With r2SCAN-D4//ωB97X-D3(BJ), we obtain for the Cl-loss channel forming Al(NCO)⁻ in DEA to gaseous AlCl(NCO) (remark: not checked against measurements) a 0 K thermochemical threshold energy of 2.99 eV.
With ωB97M-V//ωB97X-D3(BJ), we obtain for the gas-phase dissociative electron attachment e⁻ + BMe2(NH2) → BMe(NH2)⁻ + CH3 (remark: not checked against measurements) a 0 K thermochemical threshold energy of 4.50 eV.
With B2GP-PLYP-D3(BJ)//ωB97X-D3(BJ), we obtain for the reaction AsF2Cl(g) + e⁻ → AsFCl(g) + F⁻(g) (remark: not checked against measurements) a 0 K thermochemical threshold energy of 1.34 eV.
With ωB97M-V//ωB97X-D3(BJ), we obtain for the reaction TiCl(OH)(g) + e⁻ → Ti(OH)(g) + Cl⁻(g) (remark: not checked against measurements; a ground state's spin is unsure) a 0 K thermochemical threshold energy of 1.61 eV.
Calculations on the gas-phase dissociative electron attachment e⁻ + RhMeF → RhMe + F⁻ with ωB97M-V//ωB97X-D3(BJ) (remark: not checked against measurements; a ground state's spin is unsure) yield a 0 K thermochemical threshold energy of 0.55 eV.
Calculations on the gas-phase dissociative electron attachment e⁻ + BH(NHMe)2 → B(NHMe)2⁻ + H with CCSD(T)//ωB97X-D3(BJ) (remark: not checked against measurements) yield a 0 K thermochemical threshold energy of 4.37 eV.
With B2GP-PLYP-D3(BJ)//ωB97X-D3(BJ), we obtain for the gas-phase dissociative ionization e⁻ + Rh(hfac)(C2H4) → Rh(C2H4)⁺ + hfac + 2 e⁻ (hfac: hexafluoroacetylacetonato) (remark: not checked against measurements) a 0 K thermochemical threshold energy of 11.12 eV.
With PBE0-D3(BJ)//ωB97X-D3(BJ), we obtain for electron-impact ion-pair formation from gas-phase CH2(SiH3)2 giving rearranged SiH3CHSiH3⁺ and H⁻ (parent molecule: 1,3-disilapropane) (remark: not checked against measurements) a 0 K thermochemical threshold energy of 9.74 eV.
With ωB97M-V//ωB97X-D3(BJ), we obtain for the gas-phase dissociative electron attachment e⁻ + MgCp → Mg + Cp⁻ (remark: not checked against measurements) a 0 K thermochemical threshold energy of -0.07 eV.
Calculations on the gas-phase ion-pair formation e⁻ + MeNH2 → CH3⁺ + NH2⁻ + e⁻ (parent molecule: methylamine) with CCSD(T)//ωB97X-D3(BJ) (remark: not checked against measurements) yield a 0 K thermochemical threshold energy of 12.61 eV.
With r2SCAN-D4//ωB97X-D3(BJ), we obtain for the breakup of a free Al(SH) molecule into atomic aluminum and SH⁻ on electron capture (remark: not checked against measurements) a 0 K thermochemical threshold energy of 1.60 eV.
With PBE0-D3(BJ)//ωB97X-D3(BJ), we obtain for the gas-phase electron-impact dissociative ionization MoF3Cl2 + e⁻ → F⁺ + MoF2Cl2 + 2e⁻ (remark: not checked against measurements) a 0 K thermochemical threshold energy of 21.02 eV.
Calculations on the reaction HfF4(PH3)(g) + e⁻ → HfF3(PH3)(g) + F⁻(g) with B2GP-PLYP-D3(BJ)//ωB97X-D3(BJ) (remark: not checked against measurements) yield a 0 K thermochemical threshold energy of 3.64 eV.
With PBE0-D3(BJ)//ωB97X-D3(BJ), we obtain for the gas-phase electron–TaFCl collision process yielding the TaF⁺ fragment ion, a neutral Cl atom and 2 free electrons (remark: not checked against measurements; a ground state's spin is unsure) a 0 K thermochemical threshold energy of 12.62 eV.
Calculations on the gas-phase electron–RuCl3(NH2) collision process yielding the RuCl2(NH2)⁺ fragment ion, a neutral Cl atom and 2 free electrons with CCSD(T)//ωB97X-D3(BJ) (remark: not checked against measurements; some of this molecule's thresholds have a large triples correction) yield a 0 K thermochemical threshold energy of 11.26 eV.
Calculations on the gas-phase ion-pair formation e⁻ + C6F12O → i-C3F7⁻ + CF3CF2CO⁺ + e⁻ (parent molecule: perfluoro(2-methyl-3-pentanone)) with B2GP-PLYP-D3(BJ)//ωB97X-D3(BJ) (remark: not checked against measurements) yield a 0 K thermochemical threshold energy of 9.18 eV.